formula & symmetry & case & functional & remark & result \\
\hline
TiC & Fm-3m & Zn migration by the interstitial mechanism & r2SCAN & - & Bader charge of Zn (in the lowest state) -0.27 e; magnetic moment of Zn (in the lowest state) 0.0 μB; relaxation volume (in the lowest state) 17.7 Å³; shortest Zn-C distance (in the lowest state) 2.04 Å; shortest Zn-Ti distance (in the lowest state) 2.37 Å \\
non-crystalline InGaZnO$_{4}$ & - & O atom (bonded to 3 In; 3.78 Å from the defect) at interstitial H (charge -1; as H on metal; nearest metals In at 1.8 Å, In at 1.8 Å, Ga at 2.7 Å, Ga at 3.1 Å and In at 3.2 Å) & r2SCAN & such values missed their lab check; a learned potential made the glass; usually not the lowest form at this charge & quadrupole coupling C_Q of ¹⁷O 5.22 MHz; field-gradient asymmetry η 0.25 \\
reaction AlCpCl* → AlCl* + (Cp)* on Al/Sc-terminated Al3Sc(111) & - & - & r2SCAN+rVV10//rev-vdW-DF2 & the same calculation in rev-vdW-DF2 missed its lab check & activation barrier from the adsorbed reactant 0.34 eV \\
α-Ti & P63/mmc & H migration by the interstitial mechanism, path: the lowest for long-range travel & r2SCAN & a rival form or path lies close; the same calculation in PBEsol missed its lab check & lowest principal value of the saddle's elastic dipole less the ground state's orientation average (positive if it expands the crystal) 0.1 eV; middle principal value of the saddle's elastic dipole less the ground state's orientation average (positive if it expands the crystal) 1.7 eV; highest principal value of the saddle's elastic dipole less the ground state's orientation average (positive if it expands the crystal) 2.8 eV \\
the reaction N2* → 2 N* on Si/Ti-terminated C54-TiSi2(131) (axes a < b < c) & - & - & harmonic transition-state theory on RPBE//rev-vdW-DF2 & - & log10 of the forward rate constant in s⁻¹ (200 °C) 4.0; log10 of the forward rate constant in s⁻¹ (300 °C) 5.5; log10 of the forward rate constant in s⁻¹ (400 °C) 6.6; log10 of the backward rate constant in s⁻¹ (300 °C, per site at unit coverages) -13.6; log10 of the reaction probability per collision from the gas (300 °C) -9.8 \\
clean W(110) & - & (cyclopentadienyl)tris(dimethylamido)hafnium adsorbed on a full inhibitor layer of trimethoxy(propyl)silane (bound by Si(nPr)(OMe)3 → SiC5H13O2* + CH2O* + ½ H2; 2.0 per nm²), less one molecule per cell,, 1.48 nm² of surface per supercell & rev-vdW-DF2//r2SCAN+rVV10 & not checked against measurements; the reference layer relaxed to a lower form & molecular adsorption energy (negative if bound) -1.55 eV \\
Mo(HCl)(NH$_{2}$)Cl_ads → Mo(NH$_{2}$)Cl_ads + HCl_ads on Mo$_{2}$N(001) (β phase, Mo/N surface termination) & - & - & harmonic transition-state theory on optB88-vdW//rev-vdW-DF2 & the same calculation in rev-vdW-DF2 missed its lab check on barriers; the program warned about an electronic state; only an estimate, as no saddle converged & log10 of the backward rate constant in s⁻¹ (300 °C, per site at unit coverages) 10.6 \\
surface-fluorinated α-Al$_{2}$O$_{3}$(0001), 15.3 F nm⁻² & - & ligand transfer F* + Si(CH3)4 → CH3* + SiF(CH3)3, which hands CH3 to a top Al atom (originally bonded to 3 O and 3 F), periodic surface cell, 1.37 nm² in area & RPBE//r2SCAN+rVV10 & not checked against measurements; a surface atom is also pulled from its site; the product has a lower form & reaction energy (from the separated reactants to the separated products) 1.74 eV; desorption energy of the gaseous product 0.04 eV \\
Cl/Pt(111) with 7.5 Cl atoms nm⁻² adsorbed on the originally clean surface & - & periodic surface cell, 0.80 nm² in area & RPBE//r2SCAN+rVV10 & r2SCAN+rVV10 missed its lab check on level shifts; r2SCAN+rVV10's magnetism here may be an artefact & work function 5.65 eV; change in work function from the unmodified surface 0.15 eV \\
Zr & P63/mmc & Al on Zr's site at the I2 stacking fault on (0001) & r2SCAN & not checked against measurements & segregation energy (on the site nearest the fault plane, negative if bound) -0.235 eV \\
Si$_{0.5}$Ge$_{0.5}$(100)-(2×1), one H per dimer atom, with 4.9 HF nm⁻² adsorbed & - & periodic surface cell, 1.23 nm² in area & r2SCAN+rVV10 & a rebuilt layer, which a real surface needn't reach; from a provisional projection; one random arrangement of the alloy & mean ICOHP of the intact back bonds to Ge, Si before the modification (surface Si bonded to 1 H of the added atoms) -5.45 eV; mean ICOHP of the intact back bonds to Ge, Si after the modification (surface Si bonded to 1 H of the added atoms) -5.56 eV \\
the aqueous oxidation of the Si-Sn bond of SiH2(OH)-SnH3 (a cluster model of SiGeSn) by HO2⁻ & - & 3 further explicit waters, etchant at 1 mol/L, multistep oxidation & ωB97M-V/SMD//B3LYP-D4 & this method missed its lab check & electronic energy of the reactant complex relative to the separated reactants -67.9 kJ/mol; electronic energy of the first transition state relative to the separated reactants (Si-O forms) -44.7 kJ/mol; electronic energy of the first intermediate relative to the separated reactants (adduct) -71.3 kJ/mol; electronic energy of the second transition state relative to the separated reactants (Si-Sn breaks) -59.4 kJ/mol; electronic energy of the second intermediate relative to the separated reactants (with the bond broken and a new group on the center) -111.1 kJ/mol; electronic energy of the third transition state relative to the separated reactants (Sn-O forms and O-O breaks) -67.7 kJ/mol \\
In-substituted wurtzite AlN (8.33% cation-site substitution) & - & uniform switching path through layered-hexagonal, (0001) film, ε$_{biax}$ = +1%, one quasirandom Al$_{44}$In$_{4}$N$_{48}$ cell & PBEsol & the same calculation in r2SCAN+rVV10 missed its lab check; real films switch at far lower fields & intrinsic coercive field from the path's steepest slope (forward) 32.3 MV/cm; intrinsic coercive field from the path's steepest slope (backward) 32.5 MV/cm \\
Ga$_{8}$CoLu$_{2}$ & P4/mmm & relaxed using the r2SCAN functional & r2SCAN + Boltzmann transport with a constant mean free path & this method missed its lab check; so anisotropic that a polycrystal's value can lie far from the mean & ordinary weak-field Hall coefficient at 295 K (negative if electron-like) (field along a) -2.68 ×10⁻¹⁰ m³/C; ordinary weak-field Hall coefficient at 295 K (negative if electron-like) (field along c) -3.26 ×10⁻¹⁰ m³/C; ordinary weak-field Hall coefficient at 295 K (negative if electron-like) (averaged over directions) -2.87 ×10⁻¹⁰ m³/C \\
gas-phase dissociative ionization e⁻ + tmeda → (CH3)2NCHCH2N(CH3)2⁺ + H + 2 e⁻ & - & parent molecule: tetramethylethylenediamine & CCSD(T)//ωB97X-D3(BJ) & - & thermochemical threshold energy at 0 K 8.90 eV \\
amorphous HfO2 with 6.7 OH per nm² & - & reaction [C4H9S]* + HfCl4 → Cl* + [C4H9S]HfCl3 at a full inhibitor layer of butanethiol (bound by BuSH + OH* → C4H9S* + H2O; 3.3 per nm²), 1.19 nm² cell, gas at 10 Pa & transition-state theory on optB88-vdW//r2SCAN+rVV10 & not checked against measurements; from a constrained structure, not a true saddle; one patch of a glass that a learned potential made; the products lie above the transition state; with estimated vibrations & log10 of the net rate per site in s⁻¹, ignoring competing reactions (150 °C) -2.9; log10 of the net rate per site in s⁻¹, ignoring competing reactions (250 °C) 1.3; log10 of the net rate per site in s⁻¹, ignoring competing reactions (350 °C) 2.1 \\